DFT results

Calculations on TlAlCl6 (P21212) with r²SCAN+rVV10 yield a calculated bandgap of 1.11 eV.
With r²SCAN+U, we obtain for barium scandium molybdenum oxide (Ba₂ScMoO₆) (I4/mmm, tetragonal) a compression modulus of 159 GPa.
Calculations on the (101) facet of beryllium gallium telluride (BeGa₂Te₄) (I-4, tetragonal) with r²SCAN+rVV10 (remark: may be polar) yield an E_surf of 0.52 J m-2.
With DFT-r2SCAN, we obtain for NbLiSiO₅ (P2₁/c, monoclinic) a magnetization M of 0.00 Bohr magnetons per atom.